Computed values

LDA predicts that Ruddlesden-Popper-type Sr3Hf2O7 (fully relaxed, space group Cmc2_1, axes of the ideal Ruddlesden-Popper cell with a ≤ b) (remark: the same calculation in r2SCAN+rVV10 missed its lab check) has a soft-mode frequency along a of 132 cm-1, a soft-mode frequency along b of 132 cm-1, a soft-mode frequency along c of 153 cm-1, a soft-mode share of the ionic permittivity along a of 0.14, a soft-mode share of the ionic permittivity along b of 0.14 and a soft-mode share of the ionic permittivity along c of 0.16.

r2SCAN ΔSCF on r2SCAN+rVV10 geometries predicts that an In atom (in C2H6In; bonded to 2 C, and to 2 O of the surface) of reacted InMe3 (split into C2H6In (on O) and CH3 (on Al)) on amorphous Al2O3 with a surface OH density of 7.2 nm⁻² (θ = 0.90 nm⁻²) (remark: not checked against measurements; one small patch, and a learned potential made the glass; the surface is metastable, as it has a lower form; other products may be lower) has a core-level In 3d5/2 binding-energy shift (relative to In bonded to 3 C in gaseous InMe3) of -0.73 eV, an initial-state part of the In 3d5/2 shift (relative to In bonded to 3 C in gaseous InMe3) of 0.19 eV and a final-state (screening) part of the In 3d5/2 shift (relative to In bonded to 3 C in gaseous InMe3) of -0.92 eV.

r2SCAN+rVV10 gives a polar o-phase (Pca21) Hf0.5Zr0.5O2 (011) film with 8 layers of metal ions and vacuum on both sides (polar axis c, Hf and Zr in alternate planes, at -3% biaxial strain, bare, faces named by its polarization as cut) (remark: not checked against measurements; the film left that phase as it relaxed, and what it became depends on the search) a mean cation Bader charge in cation layer 7 (counted from the polarization's positive face) of 2.64 e and a mean cation Bader charge in cation layer 8 (counted from the polarization's positive face) of 2.61 e.

r2SCAN+rVV10 predicts that the reaction O-H* + Si2H6 → O-SiH2(SiH3)* + H2 (first ligand exchange) on (101)-oriented alpha-cristobalite SiO2 with a silanol number of 4.9 OH/nm2 (all single silanols) (in-plane supercell area of 1.63 nm²) has a Hirshfeld charge of the reacting Si atom (at the transition state) of 0.25 e, a highest occupied level of the slab (after the step, with any gaseous product gone, relative to vacuum) of -7.32 eV, a lowest unoccupied level of the slab (after the step, with any gaseous product gone, relative to vacuum) of -1.53 eV and a change in the cell's outward dipole (after the step, with any gaseous product gone, from the surface before the step) of 0.11 e Å.

r2SCAN + Landauer transport predicts that the Σ35 (513)[11-2] symmetric tilt grain boundary in rock-salt HfN (remark: this method missed its lab check on pure metals' clean boundaries; may not be converged) has a specific resistance of 0.991 fΩ m², a mean electron reflection probability of 53.2 % and a Landauer conductance per area of 0.5367 ×10¹⁵ S/m².

r2SCAN predicts that an O atom (bonded to 3 In and 1 Ga; 2.75 Å from the defect) at interstitial H (charge -1; as H on metal; nearest metals In at 1.9 Å, In at 2.0 Å, Ga at 2.6 Å, Ga at 3.1 Å and In at 3.1 Å) in amorphous oxide with a metal composition of In:Ga:Zn = 2:2:1 (remark: not checked against measurements; a learned potential made the glass; usually not the lowest form at this charge; without the cell's charged background, about 0.2 eV higher per unit of positive charge; with the core hole its sign may differ) has an initial-state O 1s binding-energy shift (relative to its element's mean in the defect-free film) of 0.26 eV and an initial-state O 1s binding-energy shift (relative to the same atom without the defect) of 0.00 eV.

HSE06 predicts that an O vacancy with added N near the interface of amorphous SiO2 on amorphous InGaZnO4 (1.3 Å into the amorphous InGaZnO4 from interface 1) (remark: one site in one model; the passivant doesn't stay bonded at the defect; this method missed its lab check) has an isotropic N-14 hyperfine coupling of the atom with the most spin (charge state +4) of 11.1 MHz.

HSE06 gives a Si dopant on a B site in Al7BN8 in Cm (ordered alloy, chemical potentials referenced to the elemental phases) (remark: not checked against measurements) a formation energy with Fermi level in mid gap of -1.94 eV, a most stable charge with Fermi level in mid gap of 1 e and a formation energy with Fermi level at valence band top (charge +1) of -4.46 eV.

RPBE + dilute-defect thermodynamics gives Mo3Si (trimolybdenum silicide) in Pm-3n (Si excess of 0.2 at.%) (remark: the same calculation in r2SCAN missed its lab check on diffusion in compounds; a lower path may exist; the path's top is no true saddle, so the barrier is a little low) an effective activation energy at 300 °C of diffusion by the Si interstitial, formation plus migration of 5.14 eV.

r2SCAN predicts that an O atom (neighbours Ga at 1.82 Å (which has 3 O), Zn at 1.93 Å (4 O), Zn at 2.09 Å (4 O); 2.88 Å from the defect) at an O vacancy (charge +1; the missing O was bonded to 1 Ga and 3 Zn; nearest metals Ga at 1.7 Å, Zn at 1.9 Å, Zn at 2.2 Å, Zn at 2.7 Å and Zn at 3.3 Å) in amorphous Ga-Zn oxide (Ga:Zn = 1:5) (remark: a learned potential made the glass; the structure isn't a minimum in HSE06; this form is never the stable one in HSE06) has a net s spin on the atom (in its PAW sphere) of 0.003 electrons and a net p spin on the atom (in its PAW sphere) of 0.076 electrons.

r2SCAN predicts that hcp Ru(11-20) under a thin melt-quenched SiC layer (layer of 45 atoms per nm², mean of 2 samples, 80 Å² surface cell) (remark: a learned potential made the layer) has a mean Ru-C bond length between added atoms and the substrate of 2.21 Å and a mean Ru-Si bond length between added atoms and the substrate of 2.51 Å.

ωB97M-V//PBE0-D3(BJ) gives the gas-phase reaction [Al(OMe)3]2 → 2 Al(OMe)3 (remark: not checked against measurements) a dissociation enthalpy at 298 K of 265.4 kJ/mol, a Gibbs energy of reaction at 298 K and 1 bar of 208 kJ/mol, a Gibbs energy of reaction at 500 K and 1 bar of 168 kJ/mol and a Gibbs energy of reaction at 700 K and 1 bar of 129 kJ/mol.

DD-r2SCAN gives an Os dopant on a Zr site in baddeleyite (zirconium dioxide) (total magnetic moment 1 μB for q = -3 and 0 μB for q = -4, metastable configuration at q = -3) (remark: one charge is never the lowest (negative U); such barriers missed their lab check, and real ones can be far lower) a classical capture barrier from the configuration-coordinate curves (electron capture at charge -3) of 0.07 eV and a Marcus capture barrier (electron capture at charge -3) of 0.07 eV.

r2SCAN gives H at an interstitial site paired with the C self-interstitial in diamond (carbon) (charge -1, Cs symmetry, local vibrational mode: the 3rd highest of 7 found about its light atoms, a bend or wag of H across its bond to C) a harmonic wavenumber of 1803 cm-1, a harmonic wavenumber (¹³C in place of ¹²C at the defect's C) of 1796 cm-1 and a harmonic wavenumber (¹³C in place of ¹²C at a C 1.31 Å from the defect's C) of 1795 cm-1.

PBEsol gives GaN (wurtzite), La content 16.7% of cation sites ((0001) film, biaxial strain ε = +1%, one Ga40La8N48 quasirandom cell, no domain walls) (remark: not checked against measurements) an elastic constant C11 of 238 GPa, an elastic constant C12 of 109 GPa, an elastic constant C13 of 95 GPa, an elastic constant C33 of 260 GPa and an elastic constant C44 of 65 GPa.

r2SCAN gives Ti at an interstitial site in cubic gallium(III) phosphide (remark: the spin is unsure; a lower state may be missing) a local moment on the Ti atom (charge +2, in its PAW sphere) of 1.36 μB, a local moment on the Ti atom (charge +1, in its PAW sphere) of 1.73 μB, a local moment on the Ti atom (charge 0, in its PAW sphere) of 1.27 μB and a local moment on the Ti atom (charge -1, in its PAW sphere) of 0.71 μB.

ωB97M-V/C-PCM//B3LYP-D4 gives the aqueous cleavage of the B-O bond of B(OH)2-OSi(OH)3 (a cluster model of borosilicate glass) by acid hydrolysis with H3O⁺ (3 further explicit waters, etchant at 1 mol/L, associative path) (remark: this method missed its lab check; the change with temperature is unreliable; probably too high, as the hydronium must stay beside the bond) a log10 of the Eyring rate per bond in s⁻¹ (80 °C, 1 mol/L of etchant) of -0.4 and a log10 of the Eyring rate per bond in s⁻¹ (160 °C, 1 mol/L of etchant) of 0.1.

optB88-vdW//PBE0-D3(BJ) gives the gas-phase reaction SiF2(CH3)2 → SiF2CH3 + CH3 a reaction enthalpy at 298 K of 383.4 kJ/mol.

r2SCAN gives slip by 1/2[1-11] on the (110) plane in WSi2 (tungsten disilicide) in I4/mmm (glide-plane interlayer distance 2.29 Å, biaxially compressed by 2% parallel to the slip plane) a slip vector length of 4.424 Å.

scalar-relativistic MP2 gives an isolated pair of neutral P and Au atoms (lowest electronic state found, classical scattering by the repulsive part of the potential, by centre-of-mass energy) (remark: not checked against measurements) a momentum-transfer cross section (at 100 eV) of 4.03 Å², a momentum-transfer cross section (at 300 eV) of 2.57 Å² and a momentum-transfer cross section (at 1000 eV) of 1.37 Å².

ωB97M(2)//PBE0-D3(BJ) predicts that the gas-phase reaction CH3CH2I → C2H5 + I has a reaction enthalpy at 298 K of 234.1 kJ/mol.

HSE06 ΔSCF on r2SCAN geometries predicts that an In atom (with a share of the trapped electrons; neighbours O at 2.13, 2.19, 2.21 and 2.34 Å; nearest metal Ga at 2.72 Å; 2.93 Å from the defect) at interstitial H (charge -1; as a hydroxyl; nearest metals Zn at 2.4 Å, In at 2.5 Å, In at 2.5 Å, In at 2.6 Å and In at 2.9 Å) in amorphous oxide with a metal composition of In:Ga:Zn = 2:3:1 (remark: not checked against measurements; a learned potential made the glass; metals trap two of the electrons, and in HSE06 such forms are almost never as stable as charge +1; includes a lasting rearrangement of the glass; without the cell's charged background, about 0.2 eV higher per unit of positive charge) has a core-level In 3d binding-energy shift (relative to its element's mean in the defect-free film) of -0.39 eV.

PBEsol (partly with r2SCAN force constants) + T-matrix and Boltzmann transport predicts that Ta on Si's site in zinc-blende GeSi in F-43m (ordered model, charge +1, Ta relaxed off the site, like an interstitial beside a vacancy, no free-carrier scattering, 1e20 defects/cm³) (remark: the same calculation in r2SCAN missed its lab check on dopants that give free carriers; from a small supercell, whose images affect the defect strongly; the real, disordered material conducts heat much less well; the force constants are rough) has a lattice thermal conductivity at 300 K (with only the defect's mass change) of 41.4 W/(m K) and a lattice thermal conductivity at 300 K (with only the defect's force-constant change) of 29.9 W/(m K).

r2SCAN predicts that an O vacancy defect paired with a Sn dopant on a Hf site in monoclinic hafnia in P2_1/c (O site in a shell of 3 Hf, mean radius 2.08 Å, charge states -1 and -2 with net moments of 1 μB and 0 μB respectively) (remark: this method missed its lab check) has a transition level above valence band (-1/-2) of 4.34 eV and a transition level below conduction band (-1/-2) of 0.24 eV.